Crystal, Symmetry, Case, Functional, Formation energy [eV]
SrNbO3, I4/mcm, "neutral point defect V_Nb, supercell size: 30 atoms, reference: pure elements", r2SCAN, 2.42